DFT results

- unmodified nickel (111), ordered monolayer of the phosphonic acid C18H39O3P (R-PO(OH)2 → RPO3* + H2, R = octadecyl): rev-vdW-DF2 (remark: not checked against measurements; a small difference, which magnifies errors) grafting energy per additional molecule between grafting densities of 3.21 and 3.85 nm⁻² (negative = favourable) 0.0 eV, grafting energy per additional molecule between grafting densities of 3.85 and 4.81 nm⁻² (negative = favourable) -3.4 eV